Task: estimate the DFT-HSE06 result for AuBiF$_6$ (No. 225).
Answer: theoretical energy gap 0.00 eV

Task: estimate the DFT-PBEsol result for SrPd$_2$Si$_2$ (No. 129) (+1.12% shear strain between [001] and [110]).
Answer: density of states N(E) averaged over approximately E$_F$ ± 0.2 eV 0.456 states/eV per atom, strain energy 0.403 meV atom⁻¹ and τ 0.643 GPa

Task: estimate the PBEsol+DMFT result for Ir$_4$Pd$_5$ (No. 139).
Answer: largest lasting magnetic moment of any d shell in the paramagnetic regime 0.058 Bohr magnetons, max. d-shell μ$_{inst}$ 0.742 Bohr magnetons and quasiparticle mass enhancement 1.035

Task: estimate the DFT-PBEsol result for CdSiF$_6$ (No. 148) (remark: without LO-TO splitting).
Answer: top zone-centre optical mode 700 cm^-1